- amorphous InGaZnO4 (cooled at 270 K/ps), O atom (of a hydroxyl; neighbours Ga at 1.92 Å (which has 4 O), Zn at 2.17 Å (4 O), In at 2.19 Å (6 O); H at 0.989 Å; 0.99 Å from the defect) at interstitial H (charge +1; as a hydroxyl; nearest metals Ga at 2.4 Å, Zn at 2.6 Å, Ga at 2.6 Å, In at 2.7 Å and In at 2.7 Å), 1 eV broadening, energy scale calibrated to ZnO's measured peak: LAK with a full core hole on r2SCAN geometries (remark: such values missed their lab check; a learned potential made the glass) onset energy of the oxygen K-edge NEXAFS spectrum at the 0.25 Mb level 534.04 eV, spectral centroid Ec of the oxygen K-edge absorption in the range 528 to 548 eV 539.94 eV, O K-edge XAS peak position (1st of 4 peaks) 535.7 eV, O K-edge XAS peak position (peak 2 of 4) 537.3 eV, hν at O K-edge XAS peak 3 of 4 538.8 eV, O K-edge NEXAFS peak position (4th of 4) 540.0 eV
- amorphous mixed oxide of indium, gallium and zinc in the atomic proportions 3:1:2, O atom (neighbours Ga at 1.82 Å (which has 4 O), Zn at 1.91 Å (4 O), In at 2.13 Å (6 O)), quenched sample no. 7, free of defects, convolved with a 1 eV broadening function, energies calibrated on the observed peak of ZnO: LAK with a full core hole on r2SCAN geometries (remark: such values missed their lab check; a learned potential made the glass) onset energy of the oxygen K-edge NEXAFS spectrum at the 0.25 Mb level 532.13 eV, spectral centroid Ec of the oxygen K-edge absorption in the range 528 to 548 eV 538.39 eV, O K-edge XAS peak position (1st of 2 peaks) 534.4 eV, O K-edge XAS peak position (peak 2 of 2) 536.7 eV